Calculated properties

Crystal; Space group; Theory; Result
Bi2CoFeO6; I4mm; r2SCAN+U; "density 7.90 g/cm³; energy above competing phases 31 meV/atom"
Li9Al; P4/mmm; PBE; "density 0.78 g/cm³; cohesive energy 1.82 eV/atom; states at Fermi level 0.45 per eV per atom"